Simulation summary

According to optB88-vdW, AgIn2 (P4/mmm) (remark: doubtful: it includes the strain energy of another functional's geometry) has an enthalpy of formation of 0.02 eV atom⁻¹. According to optB88-vdW, S4TeZr (P2/m) (remark: without LO-TO splitting) has a highest optical phonon frequency at Γ of 306 cm^-1.